DFT results

With transition-state theory on rev-vdW-DF2//r2SCAN+rVV10, we obtain for the reaction HfCp(NMe2)3 → Hf(C5H5)(NMe2)2* + NMe2* (HfCp(NMe2)3 = (cyclopentadienyl)tris(dimethylamido)hafnium) at a full inhibitor layer of thiophene (bound by thiophene → C4H4S*; 2.5 per nm²) on bare Ru(0001) (1.57 nm² cell, gas at 10 Pa) (remark: not checked against measurements; with estimated vibrations) a log k (base 10, k in s⁻¹) for the surface reaction from the adsorbed state at 250 °C of -12.6.
With HSE06 (relaxed in HSE06), we obtain for molecular O2 trapped interstitially in an amorphous In/Ga/Zn oxide, In:Ga:Zn = 3:1:2 (in the configuration beside a void that for defect charge 0 is triplet-state O2, one oxygen atom having a 2.45 Å bond to zinc and the other no bond to a metal) (remark: a learned potential made the glass; not checked against measurements, and a related check on crystals missed; one site in one model) a charge-state transition level (0/-2) under the CBM of 0.27 eV.
Calculations on the reaction SiCl3OC(CH3)(CHC(CH3)(O))* → SiCl2OC(CH3)(CHC(CH3)(O))* + Cl* on Si-terminated NiSi2(111) with RPBE//rev-vdW-DF2 (remark: not checked against measurements; a lower, chelated state may have been missed) yield a ΔE_r (each adsorbed species calculated separately) of -0.92 eV.
Calculations on imidazole adsorbed on diamond(100)-(2×1), with one H on each dimer atom (intact molecule, surface coverage 0.99 nm^-2) with r2SCAN+rVV10 yield an E_def(surface) of 0.00 eV, an adsorbate preparation energy of 0.00 eV, an interaction energy between the deformed adsorbate and the deformed surface of -0.37 eV and an adsorption energy contribution from nonlocal vdW correlation of -0.26 eV.
Calculations on substitutional Pt on one Al site 5.4 Å below the Al-terminated Al3Ti(110) surface with RPBE on rescaled rev-vdW-DF2 geometries (remark: the same calculation in rev-vdW-DF2 missed its lab check on pure metals) yield an E_sub (Pt replacing Al, solid Pt and Al as references) of -0.84 eV.
Calculations on the Mo_As defect in monoclinic As2Te3 (4i lattice site, nearest-neighbour shell of 6 Te atoms, mean separation 2.87 Å) with r2SCAN+rVV10 (remark: this charge state isn't settled) yield a minimum Mo–Te interatomic distance in charge state +1 of 2.75 Å, a molybdenum displacement from the lattice site in the +1 charge state of 0.16 Å, a minimum Mo–As interatomic distance in charge state -1 of 2.66 Å, a molybdenum displacement from the lattice site in the -1 charge state of 0.58 Å, a minimum Mo–As interatomic distance in charge state -2 of 2.61 Å and a molybdenum displacement from the lattice site in the -2 charge state of 0.65 Å.
With PW6B95-D3(BJ)//ωB97X-D3(BJ), we obtain for the reactant complex of the gas-phase reaction CH3C(O)OH + Si(OCH3)(OSiH3)3 → CH3OH + Si(OSiH3)3(OC(O)(CH3)) (singlet; second reactant: a molecular model of a methoxy group; surface modeled: silica) (remark: not checked against measurements) a H − H(separated reactants) at 298 K of -44.6 kJ/mol.
Calculations on the F⁻ + O channel in DEA to gaseous OF with PBE0-D3(BJ)//ωB97X-D3(BJ) (remark: not checked against measurements) yield a 0 K thermochemical threshold energy of -0.95 eV.
Calculations on a free-standing (001) film of 4 cation layers cut from tetragonal (P42/nmc) Hf0.5Zr0.5O2 (indexed on a 3.6 × 3.6 × 5.2 Å cell, Hf and Zr in alternate planes, with 2 × (O replaced by 2 F) on each face per 26 Å² cell) with r2SCAN+rVV10 (remark: not checked against measurements; the film left that phase as it relaxed, and what it became depends on the search) yield a cation interlayer distance d_1,2, counted from the surface and averaged over the two sides of the slab of 2.562 Å and a cation interlayer distance d_2,3, counted from the surface and averaged over the two sides of the slab of 2.534 Å.
With scalar-relativistic CCSD(T), we obtain for a pair of neutral Fe and Rb atoms in vacuum (lowest state found, impact parameter b = 0, vs. E_cm) (remark: not checked against measurements; less sure, as one determinant describes the pair poorly) a minimum internuclear distance at a collision energy of 10 eV of 1.574 Å.
Calculations on antipolar orthorhombic (Pbca) ZrO2 with Pb on 3.12% of the cation sites and compensating vacancies on 1.56% of the O sites (stress-free, one quasi-random Zr31PbO63 cell) with DFT (LDA) (remark: not checked against measurements) yield a calculated energy gap (counting any defect levels) of 3.0 eV.
With DFT-HSE06, we obtain for La on C's site in 4H-SiC [P63mc] (on the 2b site with 4 Si neighbours at a mean 1.88 Å) (remark: not checked against measurements) a 300 K emission peak width (FWHM) for capture of a VBM hole by the -1 charge state of 0.35 eV.
Calculations on the reaction O-SiMe3* + BCl3 → O-BCl2* + SiMe3Cl (inhibitor's displacement; following O-H* + SiMe3(NMe2) → O-SiMe3* + HNMe2; the grafted Si is bonded to one O of the surface) on α-cristobalite SiO2(101) with 4.9 single silanols per nm² (1.63 nm² cell) with r2SCAN+rVV10 yield a B-O internuclear distance across the new bond in the optimized product structure of 1.32 Å.
With r2SCAN+rVV10, we obtain for GaN (wurtzite), Mg content 8.33% and Si content 8.33% of cation sites (cell and ions relaxed to zero stress, single Ga40Mg4Si4N48 SQS cell) (remark: not checked against measurements) a longitudinal wave velocity along the c axis at constant electric displacement of 8.28 km/s.
Calculations on a cluster of 2 Ru atoms on the bare TiC(100) surface (putative global minimum, unreacted with the surface) with r2SCAN+rVV10 (remark: this method missed its lab check) yield an E_b = [n E_adatom/slab − E_cluster/slab − (n − 1) E_slab]/n of 0.39 eV, a detachment energy of one atom to an isolated adatom of 0.78 eV, a per-atom energy with the bulk metal as zero of 1.99 eV and an E_b = (E_slab + n E_atom − E_cluster/slab)/n of 4.69 eV.
Calculations on a parallel bilayer of boron phosphide on MoS2 sliding from AbA Bc to AbA Ca stacking (site order bottom to top, uppercase = anion, coherently strained layers) with rev-vdW-DF2 (remark: not checked against measurements; only one of the two stackings is stable, so it can't switch) yield a Δ(V_vac,top − V_vac,bottom) of -19.1 mV and a 2D ferroelectric polarization (half the magnitude of the out-of-plane dipole change per area on switching) of 0.085 pC/m.